Computed values

Within transition-state theory on r2SCAN+rVV10, the reaction [C6H15O3Si]* + HfCp2Me2 → Me* + [C6H15O3Si]Hf(C5H5)2Me* (HfCp2Me2 = bis(cyclopentadienyl)dimethylhafnium) at a full inhibitor layer of trimethoxy(propyl)silane (bound by Si(nPr)(OMe)3 → SiC6H15O3* + ½ H2; 1.9 per nm²), less one molecule per cell, on bare (0001) face of ruthenium (in-plane cell area 1.57 nm², pressure of the gas 10 Pa) (remark: not checked against measurements; from a constrained structure, not a true saddle; the product can fall back, so it assumes a further step that takes 1 s; with estimated vibrations) is found to have a log10 of net reaction events per site per second at 150 °C, disregarding competing reactions of -12.5, a log10 of net reaction events per site per second at 250 °C, disregarding competing reactions of -9.8 and a log10 of net reaction events per site per second at 350 °C, disregarding competing reactions of -9.5.
(cyclopentadienyl)trimethoxohafnium adsorbed on clean (001) surface of C54-type TiSi2 (in-plane cell area 1.57 nm², pressure of the gas 10 Pa) was studied in transition-state theory on rev-vdW-DF2//r2SCAN+rVV10 (remark: not checked against measurements; the slab has a lower form), where its log10(θ) at adsorption-desorption equilibrium for the intact molecule, 250 °C, reactions ignored equals 0.0.
Within transition-state theory on rev-vdW-DF2//r2SCAN+rVV10, the reaction C8H17S* + H2O → OctSH + OH* at a full inhibitor layer of 1-octanethiol (bound by OctSH + OH* → C8H17S* + H2O; 4.2 per nm²) on amorphous HfO2 with 6.7 OH per nm² (1.19 nm² cell, gas at 10 Pa) (remark: r2SCAN+rVV10 missed its lab check on layers' densities and losses; one patch of a glass that a learned potential made; the loss may only thin the layer) is found to have a log10 of net reaction events per site per second at 150 °C, disregarding competing reactions of 2.5, a log10 of net reaction events per site per second at 250 °C, disregarding competing reactions of 2.5, a log10 of net reaction events per site per second at 350 °C, disregarding competing reactions of 2.2 and a log10 of net reaction events per site per second at 450 °C, disregarding competing reactions of 2.0.
The reaction O-H* + InCp → O-In* + CpH (InCp = (cyclopentadienyl)indium) at a full inhibitor layer of (dimethylamino)trimethylsilane (bound by SiMe3(NMe2) + H* → SiC3H9* + C2H7N; 2.7 per nm²) on amorphous Al2O3 with 7.2 OH/nm² (1.11 nm² surface unit cell) was studied in HSE06-D3(BJ)//r2SCAN+rVV10 (remark: not checked against measurements; one patch of a glass that a learned potential made; the slab has a lower form), where its apparent barrier (transition state vs. separated reactants) equals 0.31 eV, its activation barrier from the adsorbed state equals 0.96 eV, its increase in TS energy caused by the inhibitor, relative to the uninhibited surface, each at its best site equals 0.45 eV, its reaction energy with the products still adsorbed, referenced to the separated reactants equals -0.77 eV and its reaction energy including product desorption, relative to the separated reactants equals -0.29 eV.
Within transition-state theory on rev-vdW-DF2//r2SCAN+rVV10, (ethylcyclopentadienyl)(pyrrolyl)ruthenium adsorbed on a full inhibitor layer of aniline (bound by aniline → C6H6N* + ½ H2; 5.4 per nm²) on bare Cu(111) (1.48 nm² cell, gas at 10 Pa) (remark: not checked against measurements; with estimated vibrations) is found to have a log10(θ) at adsorption-desorption equilibrium for the intact molecule, 250 °C, reactions ignored of -10.4.
Within transition-state theory on ωB97M-V//r2SCAN+rVV10, MoOCl4 adsorbed on amorphous SiO2 surface with 4.1 F atoms per nm² (in-plane cell area 1.45 nm², pressure of the gas 10 Pa) (remark: not checked against measurements; one patch of a glass that a learned potential made; the slab has a lower form) is found to have a log10(θ) at adsorption-desorption equilibrium for the intact molecule, 250 °C, reactions ignored of -6.4.
Within transition-state theory on ωB97M-V//r2SCAN+rVV10, the reaction [C8H17O3P]H* + MoO2Cl2 → [C8H17O3P]MoO2Cl* + HCl at a full inhibitor layer of octylphosphonic acid (bound by OctPO3H2 + NH2* → PC8H18O3* + NH3; 4.3 per nm²), less one molecule per cell, on amorphous Si3N4 with 4.3 NH2 and 4.3 NH per nm² (1.16 nm² cell, gas at 10 Pa) (remark: not checked against measurements; a chelated product may be lower; an unconfirmed saddle; its edge-sharing tetrahedra may be unusually reactive; one patch of a glass that a learned potential made; the reference layer relaxed to a lower form; the separated products may be too high; the slab has a lower form; with estimated vibrations) is found to have a log10 of net reaction events per site per second at 250 °C, disregarding competing reactions of -0.1, a log10 of net reaction events per site per second at 400 °C, disregarding competing reactions of -0.3 and a log10 of net reaction events per site per second at 550 °C, disregarding competing reactions of -0.4.
Within rev-vdW-DF2//r2SCAN+rVV10, the reaction O-H* + Ru(EtCp)2 → O-Ru(EtCp)* + EtCpH (Ru(EtCp)2 = bis(ethylcyclopentadienyl)ruthenium) at a full inhibitor layer of 3-hexyne (bound by hexyne + H* → C6H11*; 2.7 per nm²), less one molecule per cell, on amorphous MoO3 with 4.1 OH/nm² (model of the native oxide on Mo) (1.46 nm² surface unit cell) (remark: not checked against measurements; an unconfirmed saddle; one patch of a glass that a learned potential made) is found to have an apparent barrier (transition state vs. separated reactants) of 1.32 eV, an activation barrier from the adsorbed state of 2.05 eV and an increase in TS energy caused by the inhibitor, relative to the uninhibited surface, each at its best site of 1.30 eV.
Within transition-state theory on optB88-vdW//r2SCAN+rVV10, the reaction Mo(cht)(CO)3 → Mo(cht)(CO)2* + CO* (Mo(cht)(CO)3 = tricarbonyl(cycloheptatriene)molybdenum) at a full inhibitor layer of aniline (bound by aniline → C6H6N* + ½ H2; 2.7 per nm²) on bare W(110) (1.48 nm² cell, gas at 10 Pa) (remark: not checked against measurements; from a constrained structure, not a true saddle; with estimated vibrations) is found to have an Arrhenius parameter E_a for the rate constant from the adsorbed state at 250 °C of 0.10 eV, a base-10 logarithm of the unimolecular rate constant from the adsorbed state in s⁻¹ at 250 °C of 8.8, a base-10 logarithm of the reverse rate coefficient in s⁻¹ at 250 °C of 3.8 and a log10 of the gross forward rate per site in s⁻¹ at 250 °C, not corrected for the reverse reaction of 2.3.
Within transition-state theory on r2SCAN+rVV10 (no better than guessing on published processes), the initial uptake of MoF6 with no inhibitor on bare Ir(111) versus amorphous Si3N4 with 4.3 NH2 and 4.3 NH per nm² (precursor at 10 Pa) (remark: this method missed its lab check on sticking probabilities; first steps on ideal surfaces, not a film's selectivity; one patch of a glass that a learned potential made; the limits are for a further step that takes 1 s or no time; the slab has a lower form; this approach missed its lab check on selectivity; uptake on Ir(111) is rough) is found to have a lower limit of log10 r_uptake(Ir(111)) − log10 r_uptake(Si3N4) at 250 °C of -9.4, a lower limit of log10 r_uptake(Ir(111)) − log10 r_uptake(Si3N4) at 400 °C of -10.1, a lower limit of log10 r_uptake(Ir(111)) − log10 r_uptake(Si3N4) at 550 °C of -10.3, an upper bound of log_10(r_Ir(111)/r_Si3N4), r = uptake rate, at 250 °C of 0.2, an upper bound of log_10(r_Ir(111)/r_Si3N4), r = uptake rate, at 400 °C of 1.0 and an upper bound of log_10(r_Ir(111)/r_Si3N4), r = uptake rate, at 550 °C of 1.5.
Within optB88-vdW//r2SCAN+rVV10, H2 adsorbed on a full inhibitor layer of butylamine (bound by BuNH2 → C4H10N* + ½ H2; 5.6 per nm²) on clean TiN(100) (1.78 nm² surface unit cell) (remark: r2SCAN+rVV10 missed its lab check on layers' densities and losses) is found to have a molecular E_ads, negative for exothermic adsorption of -0.04 eV.
The reaction [C5H14NSi]* + Mo(MeCp)(CO)2(NO) → MeCp* + [C5H14NSi]Mo(CO)2(NO)* (Mo(MeCp)(CO)2(NO) = dicarbonyl(methylcyclopentadienyl)(nitrosyl)molybdenum) at a full inhibitor layer of (dimethylamino)trimethylsilane (bound by SiMe3(NMe2) → SiC5H14N* + ½ H2; 2.0 per nm²) on bare (110) face of molybdenum (in-plane cell area 1.54 nm², pressure of the gas 10 Pa) was studied in transition-state theory on r2SCAN+rVV10 (remark: not checked against measurements; from a constrained structure, not a true saddle; with estimated vibrations), where its base-10 logarithm of the unimolecular rate constant from the adsorbed state in s⁻¹ at 250 °C equals -10.9.